Simulation summary

MgSiO3 [R3c] was studied in PBEsol, where its harmonic average of the effective mass of holes over crystal directions equals 1.807 m0.